DFT results

Ga2O3 in the amorphous state, Ga atom (bonded to 4 O; 3.58 Å from the defect) at interstitial H (charge +1; as a hydroxyl; nearest metals Ga at 2.4 Å, Ga at 2.5 Å, Ga at 2.6 Å, Ga at 2.7 Å and Ga at 3.2 Å) / DFT-r2SCAN (remark: such values missed their lab check; a learned potential made the glass; the sign means little, as η is near 1) / quadrupole coupling C_Q of ⁷¹Ga -16.9 MHz / field-gradient asymmetry η 0.98